First-principles data

activated complex of the bimolecular gas-phase abstraction in which Al(CH3)2Cl and CF3 react to form Al(CH2)(CH3)Cl and CHF3, reaction path with 2S+1 = 2
functional: ωB97X-D3(BJ)
interatomic distance R(C-H) of the cleaving bond: 1.29 Å
Mayer bond order (MBO) of the C–H bond being broken: 0.58
forming C–H bond length: 1.43 Å
MBO(C···H) for the bond being formed: 0.42

prereactive complex in the gas-phase abstraction reaction of Ta(CH3)3Cl2 with NH2 forming Ta(CH2)(CH3)2Cl2 and NH3, spin doublet
functional: ωB97X-D3(BJ)
C–H distance (bond broken in the reaction): 1.10 Å
Mayer bond order (MBO) of the C–H bond cleaved during the reaction: 0.95
N–H distance (bond formed in the reaction): 2.68 Å
N-H MBO (bond formed on reaction): 0.00

the reactant complex of the gas-phase abstraction Ru(acac)3 + OH → Ru(CH3C(O)CHC(CH2)O)(acac)2 + H2O, triplet; acac: acetylacetonate
functional: ωB97X-D3(BJ)
C–H distance (bond broken in the reaction): 1.10 Å
Mayer bond order (MBO) of the C–H bond cleaved during the reaction: 0.95
O–H distance (bond formed in the reaction): 3.04 Å
O-H MBO (bond formed on reaction): 0.00

the reactant complex of the gas-phase abstraction Ru(cod)(CO)3 + CH3 → Ru(cyclo[CH2CH2CHCHCH2CHCHCH])(CO)3 + CH4, doublet; cod: 1,5-cyclooctadiene
functional: ωB97X-D3(BJ)
C–H distance (bond broken in the reaction): 1.10 Å
Mayer bond order (MBO) of the C–H bond cleaved during the reaction: 0.94
C–H distance (bond formed in the reaction): 3.05 Å
C-H MBO (bond formed on reaction): 0.00

transition state of the gas-phase abstraction Rh(EtCp)(cod) + OH → Rh(cyclo[CH2CH2CHCHCH2CHCHCH])(EtCp) + H2O, doublet path; cod: 1,5-cyclooctadiene
functional: ωB97X-D3(BJ)
interatomic distance R(C-H) of the cleaving bond: 1.34 Å
Mayer bond order (MBO) of the C–H bond being broken: 0.55
forming O–H bond length: 1.27 Å
MBO(O···H) for the bond being formed: 0.42

product complex of the gas-phase abstraction Ru(CH2CHCH2)2(cod) + CH3 → Ru(cyclo[CH2CH2CHCHCH2CHCHCH])(CH2CHCH2)2 + CH4, doublet; cod: 1,5-cyclooctadiene
functional: ωB97X-D3(BJ)
C–H distance (bond broken in the reaction): 2.74 Å
Mayer bond order (MBO) of the C–H bond cleaved during the reaction: 0.02
C–H distance (bond formed in the reaction): 1.10 Å
C-H MBO (bond formed on reaction): 0.99

reactant complex of the gas-phase abstraction Al(CH3CH(CH3)O)(CH3)2 + Cl → Al(CH3CH(CH2)O)(CH3)2 + HCl, spin doublet
functional: ωB97X-D3(BJ)
C–H distance (bond broken in the reaction): 1.10 Å
Mayer bond order (MBO) of the C–H bond cleaved during the reaction: 0.97
Cl–H distance (bond formed in the reaction): 3.36 Å
Cl-H MBO (bond formed on reaction): 0.00

reactant complex of the gas-phase abstraction Sc(Me-amd)Cp2 + OH → Sc(CH3NC(CH3)NCH2)Cp2 + H2O, doublet; Me-amd: N,N'-dimethylacetamidinate
functional: ωB97X-D3(BJ)
C–H distance (bond broken in the reaction): 1.10 Å
Mayer bond order (MBO) of the C–H bond cleaved during the reaction: 0.96
O–H distance (bond formed in the reaction): 3.99 Å
O-H MBO (bond formed on reaction): 0.00

homogeneous gas reaction in which Pt(CH2CHCH2)2 oxidatively adds CH4 to afford PtH(CH2CHCH2)2(CH3)
functional: ωB97X-D3(BJ)
remark: a species has a lower, rearranged form
C···H distance for the cleaved bond in the product: 2.44 Å
product Mayer bond order for the broken carbon–hydrogen bond: 0.05
new Pt–C bond length in the product: 2.09 Å
Mayer bond order of the product's new platinum–carbon bond: 0.88
new Pt–H bond length in the product: 1.57 Å
Mayer bond order of the product's new platinum–hydrogen bond: 0.84

reactant complex of the gas-phase oxidative addition Mo(CH2CHCH2)Cp(CO) + CH4 → MoH(CH2CHCH2)(CH3)Cp(CO), spin singlet
functional: ωB97X-D3(BJ)
C–H distance (bond broken in the reaction): 1.12 Å
Mayer bond order (MBO) of the C–H bond cleaved during the reaction: 0.88
Mo–C distance (bond formed in the reaction): 2.78 Å
Mo-C MBO (bond formed on reaction): 0.21
Mo–H distance (bond formed in the reaction): 2.03 Å
Mo-H MBO (bond formed on reaction): 0.12

reactant complex of the gas-phase abstraction Al(CH3CH(CH3)O)(CH3)2 + F → Al(CH3CH(CH2)O)(CH3)2 + HF, spin doublet
functional: ωB97X-D3(BJ)
C–H distance (bond broken in the reaction): 1.10 Å
Mayer bond order (MBO) of the C–H bond cleaved during the reaction: 0.96
F–H distance (bond formed in the reaction): 2.79 Å
F-H MBO (bond formed on reaction): 0.00

the transition state of the gas-phase abstraction Ir(acac)3 + H → Ir(CH3C(O)CHC(CH2)O)(acac)2 + H2, doublet path; acac: acetylacetonate
functional: ωB97X-D3(BJ)
interatomic distance R(C-H) of the cleaving bond: 1.32 Å
Mayer bond order (MBO) of the C–H bond being broken: 0.51
forming H–H bond length: 0.96 Å
H-H Mayer bond order (forming bond): 0.48

reactant complex of Al(N(CH3)2)3 + CH3 → Al(CH3NCH2)(N(CH3)2)2 + CH4 (gas-phase abstraction), spin doublet
functional: ωB97X-D3(BJ)
C–H distance (bond broken in the reaction): 1.10 Å
Mayer bond order (MBO) of the C–H bond cleaved during the reaction: 0.95
C–H distance (bond formed in the reaction): 2.90 Å
C-H MBO (bond formed on reaction): 0.00

gas-phase abstraction Rh(EtCp)(chd) + CH3 → Rh(cyclo[C(CHCH3)CHCHCHCH])(chd) + CH4, chd: 1,3-cyclohexadiene
functional: ωB97X-D3(BJ)
length of the reacting C–H bond in the first reactant: 1.10 Å
Mayer bond order in reactant 1 of the C–H bond involved in the reaction: 0.94
Rh Hirshfeld charge (first reactant): 0.33 e
Hirshfeld atomic charge of the carbon at the reaction centre in the first reactant: -0.07 e

transition state of the gas-phase abstraction Ru(Me-amd)2(CO)2 + OH → Ru(CH3NC(CH2)NCH3)(Me-amd)(CO)2 + H2O, doublet path; Me-amd: N,N'-dimethylacetamidinate
functional: ωB97X-D3(BJ)
interatomic distance R(C-H) of the cleaving bond: 1.21 Å
Mayer bond order (MBO) of the C–H bond being broken: 0.69
forming O–H bond length: 1.33 Å
MBO(O···H) for the bond being formed: 0.36

prereactive complex in the gas-phase abstraction reaction of Ga(CH3)3 with CF3 forming Ga(CH2)(CH3)2 and CHF3, spin doublet
functional: ωB97X-D3(BJ)
C–H distance (bond broken in the reaction): 1.10 Å
Mayer bond order (MBO) of the C–H bond cleaved during the reaction: 0.95
C–H distance (bond formed in the reaction): 3.39 Å
C-H MBO (bond formed on reaction): 0.00